{"compound": "Rh atom inserted into amorphous TiSi2O6", "system": "charge state -1, averaged over the lowest-energy site in each cell", "method": "r2SCAN", "remark": "a learned potential made the glass", "Bader charge of Rh [e]": -0.04, "spin moment of the whole cell (N↑ − N↓) [Bohr magnetons]": 0.0}
{"compound": "hydroxylated monoclinic HfO2(-111), with 2.3 terminal OH and 2.3 bridging OH per nm²", "system": "surface Hf atom (bonded to 6 O, and to S of the adsorbate; 1.6 Å below the adsorbate-free surface's top heavy atom) beside reacted COS (turned into CHO2S (with OH from the slab, on Hf)), coverage 0.76 per nm²", "method": "r2SCAN+rVV10", "remark": "other products may be lower", "minimum bond distance r_min(Hf–O) [Å]": 2.07, "largest bonded Hf–O distance [Å]": 2.24, "distance from surface Hf to the bonded S atom of the adsorbate [Å]": 2.80}
{"compound": "polar orthorhombic HfO2 (space group Pca2_1) with 6.25% of the cations replaced by Ca and 6.25% by W", "system": "fully relaxed, single Hf28Ca2W2O64 SQS", "method": "r2SCAN+rVV10", "mass per unit volume [g/cm3]": 10.093, "effective phonon frequency of the polar modes [cm⁻¹]": 301}
{"compound": "the reaction MoI4(g) + 2 Si2H6(g) → MoSi2(s) + 2 SiI2(g) + 6 H2(g)", "method": "ωB97M(2) with measured sublimation enthalpies and rev-vdW-DF2's formation energy of the solid", "remark": "the same calculation in ωB97M-V missed its lab check", "change in enthalpy on reaction, ΔH, at 298 K [eV]": -1.52}
{"compound": "a-HfO2-coated a-InGaZn4O7", "system": "O atom (bonded to 1 Ga at 1.84 Å, 1 Zn at 1.99 Å and 1 In at 2.15 Å; 2.0 Å from the defect's centre; 1.9 Å into the amorphous InGaZn4O7 from the interface) at a Zn vacancy with added H (charge -1; 1.4 Å into the amorphous InGaZn4O7 from the interface) in a stack", "method": "PBEsol ΔSCF on HSE06 geometries", "remark": "atoms' shifts narrowly missed their lab check; one small model of the interface; includes a wider rearrangement of the stack; the passivant doesn't stay bonded at the defect", "O 1s binding energy shift with respect to the same atom without the defect [eV]": 0.22, "contribution of initial-state effects to the oxygen 1s XPS shift compared with the same atom without the defect [eV]": 0.05, "final-state (screening) contribution to the O 1s binding energy shift relative to the same atom in the defect-free structure [eV]": 0.17}
{"compound": "the reaction (Cp)* → cyclo[CCHCHCHCH]* + H* on Rh(100)", "method": "RPBE//rev-vdW-DF2", "remark": "not checked against measurements", "energy change of the surface reaction, each species adsorbed on its own [eV]": 0.87}
{"compound": "van der Waals bilayer of monolayer GaSe-type AlTe on polar monolayer α-In2Se3-type In2S3", "system": "1×1 on 1×1 cells, the polar layer strained to fit, as the polar layer's dipole switches from away from GaSe-type AlTe to toward it", "method": "r2SCAN+rVV10", "remark": "not checked against measurements; rough, as the gap is nearly or fully closed", "energy change per unit area [meV/Å^2]": 2.06, "Δ[φ(vacuum above) − φ(vacuum below)] [V]": 2.492, "change in the mean electrostatic potential at GaSe-type AlTe's atoms relative to the polar layer's [V]": 1.070}
{"compound": "bare β-Ga2O3(010)", "system": "ordered monolayer of the amine C8H19N (R-NH2 → RNH2*, R = octyl), 3-molecule cell, 4.37 molecules/nm²", "method": "BEEF-vdW on rev-vdW-DF2 geometries", "remark": "not checked against measurements; the uncoated surface has a lower, rebuilt form; includes a rearrangement of the surface", "monolayer formation energy per molecule from the uncoated substrate and the vapor (negative values favorable) [eV]": -1.75}
{"compound": "orthorhombic Hf0.5Zr0.5O2 slab between the (111) surfaces of two TiN electrodes", "system": "N atom (bonded to 6 Ti at 2.06 to 2.13 Å; 3.0 Å from the defect's centre; 1.2 Å into the electrode from the electrode's outer plane that the polarization points towards) at O on N's site (1.2 Å into the electrode from the electrode's outer plane that the polarization points towards) in a stack", "method": "LAK ΔSCF on r2SCAN geometries", "remark": "atoms' shifts narrowly missed their lab check; one small model of the interface; the stack's own moments are left out", "N 1s binding energy shift with respect to the same atom without the defect [eV]": 0.15}
{"compound": "amorphous SiOₓ with x = 1.5 (modelled as Si44O66)", "system": "reaction Si-Si + HCl → Si-Cl + H-Si of one molecule with one Si-Si bond, at one 2.31 Å bond picked as typical, with the attacked Si bonded to 1 O and 3 Si, and the leaving Si to 3 O and 1 Si at angles of 105°, 111° and 116° to the bond", "method": "r2SCAN on r2SCAN+rVV10 geometries", "remark": "barely checked against measurements; the glass is a bond-switching model; other bonds change too; probably about 0.2 eV too low, to judge by coupled cluster on molecules", "ΔE‡ (relative to the separated gas molecule and glass) [eV]": 1.76, "activation energy relative to the molecule's lowest-energy state next to the bond [eV]": 1.81}
{"compound": "amorphous phase of In-Ga-Zn-O with 5:1:6 cation stoichiometry", "system": "Zn atom (bonded to 4 O; 2.73 Å from the defect) at interstitial H (charge +1; as a hydroxyl; nearest metals In at 2.6 Å, Zn at 2.7 Å, In at 2.8 Å, In at 2.8 Å and Ga at 2.9 Å)", "method": "HSE06 on r2SCAN geometries", "remark": "such values missed their lab check; a learned potential made the glass", "C_Q(⁶⁷Zn) [MHz]": -20.6}
{"compound": "zinc-blende GaAs", "space_group": "F-43m", "system": "vacancy of As next to interstitial H, net spin 1 μB at charge +1 and 0 μB at charge 0", "method": "HISS + one-dimensional multiphonon theory with HSE06 coupling", "remark": "one charge is never the lowest (negative U); one vibration describes it poorly; such values missed their lab check badly, and real capture can be far faster", "direct nonradiative multiphonon hole capture cross section at T = 300 K, initial charge state 0 [cm²]": 5.2e-15}
{"compound": "AlN in the flat-layer P6_3/mmc-type hexagonal structure (planarity imposed), with Mg on 16.7% and Zr on 16.7% of cation sites", "system": "on a wurtzite-phase (0001) template at +1% epitaxial strain, single quasirandom Al32Mg8Zr8N48 supercell", "method": "HSE06 on r2SCAN+rVV10 geometries", "remark": "not checked against measurements", "energy above the wurtzite film [meV per formula unit]": 189.7}
{"compound": "amorphous phase of In-Ga-Zn-O with 2:1:2 cation stoichiometry", "system": "Ga atom (bonded to 4 O; to 5 O without the defect; 1.99 Å from the defect) at an O vacancy (charge +2; the missing O was bonded to 2 In and 1 Ga; nearest metals Ga at 2.0 Å, In at 2.4 Å, In at 2.4 Å, Zn at 3.1 Å and Ga at 3.3 Å)", "method": "LAK on r2SCAN geometries", "remark": "such values missed their lab check; a learned potential made the glass", "C_Q (e²qQ/h) of ⁷¹Ga [MHz]": 6.6}
{"compound": "Ge at the Cu(111)/TaN(0001) coincidence interface with N-terminated WC-type TaN", "system": "substitutional on Cu (2.9 Å from the interface plane, one solute per 0.66 nm²), 4:3 commensurate cells, misorientation 30°, TaN strains -0.6% and -0.6%", "method": "r2SCAN", "remark": "not checked against measurements; an idealized interface, with no sites tried inside the TaN", "solute binding energy relative to a substitutional site in bulk Cu, negative if bound [eV]": 0.04}
{"compound": "adsorbed CH3CH2O on Pt(111)", "method": "rev-vdW-DF2", "net Bader charge of the adsorbate [e]": -0.33, "work function shift on adsorption at 1 adsorbate per 1.29 nm² [eV]": -0.66, "highest adsorbate normal-mode frequency (harmonic approximation) [cm⁻¹]": 3013}
{"compound": "wurtzite ZnO", "space_group": "P6_3mc, #186", "system": "Ga_Zn–N_O complex, charge +1, spin 1/2, about Cs symmetry, nucleus: Ga with 3 O at 1.87 to 1.88 Å and 1 N at 1.89 Å, part of the defect, 1.89 Å from the atom with the most spin", "method": "DD-PBE0 on HSE06 geometries", "⁶⁹Ga quadrupole coupling constant [MHz]": -17.3, "net spin within the atom's Voronoi cell [electrons]": -0.001}
{"compound": "wurtzite AlN", "space_group": "P63mc", "system": "Tc on Al's site, charge -2, spin 2, about Cs symmetry, nucleus: Al with 4 N at 1.82 to 1.91 Å, 3.01 Å from the atom with the most spin, mean of 2 alike", "method": "r2SCAN on HSE06 geometries", "quadrupole coupling constant CQ(²⁷Al) [MHz]": -5.54, "net spin within the atom's Voronoi cell [electrons]": 0.024}
{"compound": "the reaction Al(CH3)2F* → Al(CH3)2* + F* on Al-terminated D023-ZrAl3(110)", "method": "optB88-vdW//rev-vdW-DF2", "remark": "this method puts whole depositions too far uphill", "energy change of the surface reaction, each species adsorbed on its own [eV]": 0.31}
{"compound": "gas-phase dissociative electron attachment e⁻ + NiCl2(tmeda) → NiCl(tmeda) + Cl⁻", "system": "tmeda: tetramethylethylenediamine", "method": "r2SCAN-D4//ωB97X-D3(BJ)", "remark": "not checked against measurements", "0 K thermochemical limit for the reaction [eV]": 0.24}
{"compound": "initially bare Ag(111), after adsorbing 1.2 N per nm²", "system": "0.86 nm² cell", "method": "RPBE//r2SCAN+rVV10", "remark": "r2SCAN+rVV10 missed its lab check on level shifts", "Φ [eV]": 4.61, "work-function difference, modified minus unmodified surface [eV]": 0.35}
{"compound": "Ru(0001)-(2×2) with 0.25 ML of O in hcp sites", "system": "C atom (bonded to 3 H and Al) of intact adsorbed AlMeCl2, coverage = 0.99/nm2", "method": "RPBE ΔSCF on r2SCAN+rVV10 geometries", "remark": "its lab check passed, but had no case like this; the hole is probably overscreened in this small cell", "C 1s core-level binding energy (CLBE, Fermi-level reference, aligned to one measured peak) [eV]": 283.85}
{"compound": "BH3(ads) → BH2(ads) + H(ads) on Mo(321) at a F precoverage of 10.8 nm⁻²", "system": "A = 1.11 nm²", "method": "r2SCAN+rVV10//rev-vdW-DF2", "remark": "not checked against measurements; the layer rearranges into a higher form than its reference, and a lower one may exist", "energy change of the surface reaction, each species adsorbed on its own [eV]": -0.06}
{"compound": "gaseous InH2(OiPr)", "system": "name: dihydrido(isopropoxo)indium", "method": "binary-encounter-Bethe (BEB) theory on Hartree-Fock orbitals with an ωB97M-V threshold", "remark": "this method missed its lab check", "maximum total electron-impact ionization cross section [Å²]": 14.8}
{"compound": "amorphous Ta2O5 bearing 4.7 OH groups per square nanometer", "system": "surface O atom (bonded to 2 Ta, and to Al of the adsorbate; 1.7 Å below the adsorbate-free surface's top heavy atom) beside the adsorbed product of the step O-H* + AlMe2(OiPr) → O-AlMe(OiPr)* + CH4, coverage = 0.79/nm2", "method": "HSE06 ΔSCF on r2SCAN+rVV10 geometries", "remark": "its lab check passed, but had no case like this; one small patch, and a learned potential made the glass; the surface is metastable, as it has a lower form; the product may have lower forms", "O 1s BE (vs. E_vac of the adsorbate-free surface, one-point calibration to experiment) [eV]": 535.44, "ΔBE(O 1s) vs. the substrate peak [eV]": 0.13}
{"compound": "hexagonal Ti3SiC2", "space_group": "P6_3/mmc, #194", "system": "O_i defect, lowest-energy site, O referenced to H2O with H2 as by-product", "method": "r2SCAN+rVV10 on rescaled r2SCAN geometries", "remark": "not checked against measurements; the lowest interstitial has a host atom off its site, which may take a high barrier to reach", "solution energy without ZPE correction [eV]": -0.34, "solution energy including r2SCAN zero-point energy [eV]": -0.56}
{"compound": "α-cristobalite SiO2(101) with 4.9 single silanols per nm²", "system": "reaction O-SiHCl2* + H2O2 → O-SiHCl(OOH)* + HCl (co-reactant's ligand exchange; following O-H* + SiHCl3 → O-SiHCl2* + HCl; the grafted Si is bonded to one O of the surface), 1.63 nm² cell", "method": "HSE06-D3(BJ)//r2SCAN+rVV10 with a CCSD(T) cluster correction", "remark": "r2SCAN+rVV10 missed its lab check on barriers; a higher saddle may lie on the way", "Ea (from the adsorbed state) [eV]": 0.77, "ΔE‡ relative to separated reactants [eV]": 0.19, "reverse barrier height measured from the adsorbed product state [eV]": 0.66}
{"compound": "rupture of the Si–N linkage of Si(OH)F2-NHSiH3, a molecular model of silicon nitride, by HF together with HCl in aqueous medium", "system": "1 M pre-complexed etchant, +3 explicit H2O, associative route, alternative to the lowest route found", "method": "ωB97M-V/SMD//B3LYP-D4", "remark": "this method missed its lab check; rough, as a constrained structure stands in for a saddle; ωB97M-V's Si-N barriers are far below those from measured etch rates", "free energy of activation ΔG_act (25 °C, max. rise from reactants or any prior minimum) [kJ mol⁻¹]": 51.6}
{"compound": "carbon interstitial (C_i) in the vicinity of the Al2O3–4H-SiC(0001) interface", "system": "1.7 Å into the 4H-SiC from interface 2, the C face, (000-1), of 4H-SiC against Al2O3, bonded to 2 C at charge +2, bonded to 2 C + 1 Si at charge -2", "method": "HSE06", "remark": "one site in one model; includes a wider rearrangement of the stack; the defect moves or rebonds away from this site; not converged with the cell's size; this method missed its lab check", "ε(+2/0) − E_VBM, 4H-SiC [eV]": 1.11, "(+2/0) level below EC of 4H-SiC [eV]": 2.02, "E(+2/0) − EV, with EV of amorphous Al2O3 [eV]": 3.59, "separation between the amorphous Al2O3 conduction-band edge and the +2/0 trap level, EC − Et [eV]": 1.84, "ε(0/-1) − E_VBM, 4H-SiC [eV]": 1.66, "(0/-1) level below EC of 4H-SiC [eV]": 1.47}
{"compound": "the reaction CH3CH2CH3* → CH3CH2CH2* + H* on Si/Ti-terminated Ti5Si3(0001)", "method": "RPBE//rev-vdW-DF2", "remark": "the program warned about an electronic state", "saddle-point energy with respect to the gaseous reactant [eV]": 0.94}
{"compound": "near-interface oxygen vacancy in a-Al2O3/a-SiO2", "system": "5.2 Å into the amorphous Al2O3 from interface 1, total charge 0, reaction: among the atoms of the O vacancy + H2, a step that breaks Al-O, Al-H, Al-H, Al-O, Al-H and Al-O and forms Al-O, Al-O, Al-O and Al-H", "method": "r2SCAN+rVV10", "remark": "one path at one site in one model; a more direct path may be much lower; more than one step, with one saddle converged; not checked against measurements", "apparent reaction barrier measured from the isolated neutral site and gaseous H2 [eV]": -0.55}
{"compound": "fluorinated α-phase Al2O3(0001) with 15.3 F per square nanometre", "system": "ligand transfer F* + B(CH3)3 → CH3* + BF(CH3)2, which hands CH3 to a top Al atom (originally bonded to 3 O and 3 F), cell area 1.37 nm²", "method": "r2SCAN+rVV10", "remark": "not checked against measurements; a surface atom is also pulled from its site; the product has a lower form", "reaction energy from the separated reactants to the separated products [eV]": 2.71, "energy change on desorption of the gaseous product [eV]": 0.65}